Calculated properties

Na₂SiH₆ (space group #225) / r2SCAN shifted to the HSE06 gap / RI (long-wavelength limit): 1.74 / high-frequency dielectric constant: 3.03 / real refractive index (589 nm): 1.78 / optical absorption edge at 1 μm⁻¹ (direct transitions only): 4.41 eV / calculated absorption onset relative to the band gap: 1.88 eV / optical absorption edge at 10 μm⁻¹ (direct transitions only): 6.57 eV
LaMn₂SiN (space group #63) / r2SCAN shifted to the HSE06 gap / RI (long-wavelength limit): 5.69 / high-frequency dielectric constant: 32.4 / real refractive index (589 nm): 3.28 / Δn(λ → ∞): 1.727 / Δn(589 nm): 1.395 / optical absorption edge at 1 μm⁻¹ (direct transitions only): 0.18 eV
Cs₂ReOCl₅ (space group #107) / r2SCAN+rVV10 shifted to the HSE06 gap / RI (long-wavelength limit): 1.81 / high-frequency dielectric constant: 3.26 / real refractive index (589 nm): 1.85 / Δn(λ → ∞): 0.043 / Δn(589 nm): 0.052 / optical absorption edge at 1 μm⁻¹ (direct transitions only): 4.14 eV
SbSe₆IF₆ (space group #13) / r2SCAN+rVV10 shifted to the HSE06 gap / RI (long-wavelength limit): 2.32 / high-frequency dielectric constant: 5.39 / real refractive index (589 nm): 2.69 / Δn(λ → ∞): 0.345 / Δn(589 nm): 0.831 / optical absorption edge at 1 μm⁻¹ (direct transitions only): 2.33 eV
BaSr₂PbCl₈ (space group #47) / r2SCAN shifted to the HSE06 gap + SOC / RI (long-wavelength limit): 1.82 / high-frequency dielectric constant: 3.31 / real refractive index (589 nm): 1.86 / Δn(λ → ∞): 0.008 / Δn(589 nm): 0.009 / Abbe's number: 28
AgMnH₂Cl₈ (space group #12) / r2SCAN+U+rVV10 shifted to the HSE06 gap / RI (long-wavelength limit): 2.38 / high-frequency dielectric constant: 5.67 / real refractive index (589 nm): 1.73 / Δn(λ → ∞): 0.846 / Δn(589 nm): 1.522 / optical absorption edge at 1 μm⁻¹ (direct transitions only): 1.60 eV
Cs₂MgBe₂Se₄ (space group #12) / r2SCAN+rVV10 shifted to the HSE06 gap / RI (long-wavelength limit): 2.20 / high-frequency dielectric constant: 4.84 / real refractive index (589 nm): 2.29 / Δn(λ → ∞): 0.028 / Δn(589 nm): 0.031 / Abbe's number: 19
Ca₂CdO₂Cl₂ (space group #12) / r2SCAN shifted to the HSE06 gap / RI (long-wavelength limit): 1.80 / high-frequency dielectric constant: 3.23 / real refractive index (589 nm): 1.83 / Δn(λ → ∞): 0.016 / Δn(589 nm): 0.019 / Abbe's number: 37
Na₄Dy₃TmSe₈ (space group #166) / r2SCAN+rVV10 shifted to the HSE06 gap / RI (long-wavelength limit): 2.37 / high-frequency dielectric constant: 5.62 / real refractive index (589 nm): 2.53 / Δn(λ → ∞): 0.133 / Δn(589 nm): 0.181 / optical absorption edge at 1 μm⁻¹ (direct transitions only): 3.58 eV
AuInGeS₃ (space group #63) / r2SCAN shifted to the HSE06 gap / RI (long-wavelength limit): 3.22 / high-frequency dielectric constant: 10.4 / real refractive index (589 nm): 3.88 / Δn(λ → ∞): 0.342 / Δn(589 nm): 0.593 / optical absorption edge at 1 μm⁻¹ (direct transitions only): 1.52 eV
Sr₃Bi₂Se₆ (space group #166) / r2SCAN shifted to the HSE06 gap + SOC / RI (long-wavelength limit): 3.15 / high-frequency dielectric constant: 9.93 / real refractive index (589 nm): 3.47 / Δn(λ → ∞): 0.349 / Δn(589 nm): 0.170 / optical absorption edge at 1 μm⁻¹ (direct transitions only): 0.70 eV
Na₄SrGe₂Se₆ (space group #5) / r2SCAN+rVV10 shifted to the HSE06 gap / RI (long-wavelength limit): 2.26 / high-frequency dielectric constant: 5.12 / real refractive index (589 nm): 2.40 / Δn(λ → ∞): 0.122 / Δn(589 nm): 0.119 / Abbe's number: 11
Sr₂FeO₃Br (space group #129) / r2SCAN+U+rVV10 shifted to the HSE06 gap / RI (long-wavelength limit): 1.97 / high-frequency dielectric constant: 3.87 / real refractive index (589 nm): 2.02 / Δn(λ → ∞): 0.027 / Δn(589 nm): 0.038 / Abbe's number: 24
C₂₀H₁₈N₄NiO₆ (space group #2) / r2SCAN+rVV10 shifted to the HSE06 gap / RI (long-wavelength limit): 1.80 / high-frequency dielectric constant: 3.25 / real refractive index (589 nm): 1.85 / Δn(λ → ∞): 0.390 / Δn(589 nm): 0.433 / Abbe's number: 26
KLi₂PS₄ (space group #121) / r2SCAN shifted to the HSE06 gap / RI (long-wavelength limit): 2.02 / high-frequency dielectric constant: 4.07 / real refractive index (589 nm): 2.08 / Δn(λ → ∞): 0.023 / Δn(589 nm): 0.025 / Abbe's number: 24
Mn₃SnO₈ (space group #3) / r2SCAN+U shifted to the HSE06 gap / RI (long-wavelength limit): 2.60 / high-frequency dielectric constant: 6.78 / real refractive index (589 nm): 2.85 / Δn(λ → ∞): 0.091 / Δn(589 nm): 0.100 / optical absorption edge at 1 μm⁻¹ (direct transitions only): 2.42 eV
USe₂Cl₂ (space group #12) / r2SCAN+rVV10 shifted to the HSE06 gap / RI (long-wavelength limit): 2.31 / high-frequency dielectric constant: 5.34 / real refractive index (589 nm): 2.68 / Δn(λ → ∞): 0.195 / Δn(589 nm): 0.306 / optical absorption edge at 1 μm⁻¹ (direct transitions only): 2.09 eV
GdAlO₃ (space group #74) / r2SCAN shifted to the HSE06 gap / RI (long-wavelength limit): 1.97 / high-frequency dielectric constant: 3.90 / real refractive index (589 nm): 2.00 / Δn(λ → ∞): 0.049 / Δn(589 nm): 0.052 / Abbe's number: 53
W₃Se₂S₄ (space group #156) / r2SCAN+rVV10 shifted to the HSE06 gap / RI (long-wavelength limit): 3.32 / high-frequency dielectric constant: 11.0 / real refractive index (589 nm): 4.13 / Δn(λ → ∞): 0.719 / Δn(589 nm): 1.565 / optical absorption edge at 1 μm⁻¹ (direct transitions only): 2.05 eV
NaAc(CN2)2 (space group I422) / r2SCAN shifted to the HSE06 gap / RI (long-wavelength limit): 1.98 / high-frequency dielectric constant: 3.91 / real refractive index (589 nm): 2.02 / Δn(λ → ∞): 0.301 / Δn(589 nm): 0.331 / Abbe's number: 30
BaGa₂O₄ (space group #182) / r2SCAN shifted to the HSE06 gap / RI (long-wavelength limit): 1.75 / high-frequency dielectric constant: 3.06 / real refractive index (589 nm): 1.77 / Δn(λ → ∞): 0.023 / Δn(589 nm): 0.025 / Abbe's number: 41
Fr₂RbAlCl₆ (space group #225) / r2SCAN+rVV10 shifted to the HSE06 gap / RI (long-wavelength limit): 1.68 / high-frequency dielectric constant: 2.83 / real refractive index (589 nm): 1.70 / Abbe's number: 51 / optical absorption edge at 1 μm⁻¹ (direct transitions only): 6.45 eV / calculated absorption onset relative to the band gap: 0.39 eV
K2RuBr2F4 (space group C2/m) / r2SCAN shifted to the HSE06 gap / RI (long-wavelength limit): 1.75 / high-frequency dielectric constant: 3.05 / real refractive index (589 nm): 2.01 / Δn(λ → ∞): 0.340 / Δn(589 nm): 0.904 / optical absorption edge at 1 μm⁻¹ (direct transitions only): 1.99 eV
Ba₂BiScTi₂O₉ (space group #65) / r2SCAN shifted to the HSE06 gap / RI (long-wavelength limit): 2.37 / high-frequency dielectric constant: 5.63 / real refractive index (589 nm): 2.48 / Δn(λ → ∞): 0.025 / Δn(589 nm): 0.028 / Abbe's number: 18
C20H13IO2S (space group P-1) / r2SCAN+rVV10 shifted to the HSE06 gap / RI (long-wavelength limit): 1.91 / high-frequency dielectric constant: 3.64 / real refractive index (589 nm): 1.99 / Δn(λ → ∞): 0.309 / Δn(589 nm): 0.388 / Abbe's number: 14
NiRe2O8 (space group C2/m) / r2SCAN+U+rVV10 shifted to the HSE06 gap / RI (long-wavelength limit): 2.04 / high-frequency dielectric constant: 4.18 / real refractive index (589 nm): 2.10 / Δn(λ → ∞): 0.021 / Δn(589 nm): 0.025 / Abbe's number: 25
C₈H₂₀BNaO₄ (space group #18) / r2SCAN+rVV10 shifted to the HSE06 gap / RI (long-wavelength limit): 1.47 / high-frequency dielectric constant: 2.15 / real refractive index (589 nm): 1.48 / Δn(λ → ∞): 0.005 / Δn(589 nm): 0.005 / Abbe's number: 72
Rb3EuF6 (space group R-3m) / r2SCAN shifted to the HSE06 gap / RI (long-wavelength limit): 1.35 / high-frequency dielectric constant: 1.82 / real refractive index (589 nm): 1.35 / Δn(λ → ∞): 0.006 / Δn(589 nm): 0.006 / Abbe's number: 120
Tl₂AgInF₆ (space group #225) / r2SCAN shifted to the HSE06 gap / RI (long-wavelength limit): 1.74 / high-frequency dielectric constant: 3.03 / real refractive index (589 nm): 1.77 / Abbe's number: 33 / optical absorption edge at 1 μm⁻¹ (direct transitions only): 4.49 eV / calculated absorption onset relative to the band gap: 0.61 eV
Cs2PoOF4 (space group Cmcm) / r2SCAN shifted to the HSE06 gap / RI (long-wavelength limit): 1.61 / high-frequency dielectric constant: 2.60 / real refractive index (589 nm): 1.63 / Δn(λ → ∞): 0.040 / Δn(589 nm): 0.045 / Abbe's number: 47
RaFe₂F₇ (space group #2) / r2SCAN+U shifted to the HSE06 gap / RI (long-wavelength limit): 1.60 / high-frequency dielectric constant: 2.56 / real refractive index (589 nm): 1.63 / Δn(λ → ∞): 0.021 / Δn(589 nm): 0.026 / optical absorption edge at 1 μm⁻¹ (direct transitions only): 3.35 eV
V₄O₃F₉ (space group #1) / r2SCAN+U shifted to the HSE06 gap / RI (long-wavelength limit): 1.92 / high-frequency dielectric constant: 3.69 / real refractive index (589 nm): 2.07 / Δn(λ → ∞): 0.300 / Δn(589 nm): 0.435 / optical absorption edge at 1 μm⁻¹ (direct transitions only): 2.79 eV